Simulation summary

Compound & Symmetry & Functional & E$_{form}$ [eV/atom] \\
\hline
BrCl$_{2}$Li$_{6}$N & C2/m, #12 & HSE06 & -1.26 \\
Li2BaSi6O14 & P2 & r2SCAN & -2.93 \\
GaV4S8 & F-43m & r2SCAN & -1.14 \\
Ti5CSb3 & P63/mcm & r2SCAN & -0.66 \\
AsB$_{2}$CuS$_{2}$ & I$\bar{4}$m2, #119 & r2SCAN & -0.24 \\
LaMgSi$_{2}$ & I4$_{1}$/amd, #141 & r2SCAN & -0.63 \\
CuF$_{6}$NaV & P4$_{2}$nm, #102 & r2SCAN & -2.74 \\
AgTcO4 & I-42m & r2SCAN+rVV10 & -1.19 \\
BaHfS$_{3}$ & Pm$\bar{3}$m, #221 & r2SCAN+rVV10 & -2.13 \\
HgO$_{2}$Sr & R$\bar{3}$m, #166 & PBE & -1.71 \\
B$_{2}$BaO$_{4}$ & R3c, #161 & HSE06 & -2.80 \\
CoCs$_{2}$F$_{5}$ & P4/mmm, #123 & r2SCAN+U & -2.68 \\